Calculated properties

C DB backed by three Si atoms near the interface of SiO2 with the polar faces of 4H-SiC, interface model 4, 0.8 Å into the 4H-SiC from interface 2, the C face, (000-1), of 4H-SiC against SiO2, total charge 0, reaction: C• + H2 → C-H + H | LC-ωPBE + transition-state theory with a kT/h prefactor (remark: one path at one site in one model; the same calculation in HSE06 missed its lab check) | log10 of the forward rate constant (s⁻¹) from the ZPE-corrected barrier at 125 °C: 8.6 | log10 of the forward rate constant (s⁻¹) from the ZPE-corrected barrier at 400 °C: 10.6 | log10(k_rev/s⁻¹) with zero-point energy correction at 125 °C: 7.3 | log10(k_rev/s⁻¹) with zero-point energy correction at 400 °C: 9.9
intact Si–O bond close to the interface between amorphous SiO2 and the amorphous InGaZnO4 beneath it (model 2), 2.1 Å into the amorphous SiO2 from interface 1, total charge 0, reaction: Si-O + H2O → Si-OH + H-O | HISS + transition-state theory with a kT/h prefactor (remark: one path at one site in one model; may include a change elsewhere in the stack; not checked against measurements) | log10 of the forward rate constant (s⁻¹) from the ZPE-corrected barrier at 125 °C: -8.1 | log10 of the forward rate constant (s⁻¹) from the ZPE-corrected barrier at 400 °C: 0.7 | log10(k_rev/s⁻¹) with zero-point energy correction at 125 °C: -0.6 | log10(k_rev/s⁻¹) with zero-point energy correction at 400 °C: 5.2
an O vacancy near the interface of nitrided SiO2 on Si(001), 5.0 Å into the amorphous SiO2 from interface 1, total charge 0, reaction: Si-Si + H2 → Si-H + H-Si | HISS + transition-state theory with a kT/h prefactor (remark: one path at one site in one model; not checked against measurements) | log10 of the forward rate constant (s⁻¹) from the ZPE-corrected barrier at 125 °C: -20.0 | log10 of the forward rate constant (s⁻¹) from the ZPE-corrected barrier at 400 °C: -6.3 | log10(k_rev/s⁻¹) with zero-point energy correction at 125 °C: -17.6 | log10(k_rev/s⁻¹) with zero-point energy correction at 400 °C: -4.9
SiO2/Si0.75Ge0.25(001) strained to Si, Si dangling bond (backed by two Si and one Ge, a model of the Pb1 centre) near the interface, 1.0 Å into the Si0.75Ge0.25 from interface 1, total charge 0, reaction: Si• + HCl → Si-Cl + H | HSE06 + transition-state theory with a kT/h prefactor (remark: one path at one site in one model; a route with other bond changes is lower; not checked against measurements) | log10 of the forward rate constant (s⁻¹) from the ZPE-corrected barrier at 125 °C: -6.1 | log10 of the forward rate constant (s⁻¹) from the ZPE-corrected barrier at 400 °C: 1.9 | log10(k_rev/s⁻¹) with zero-point energy correction at 125 °C: 7.8 | log10(k_rev/s⁻¹) with zero-point energy correction at 400 °C: 10.1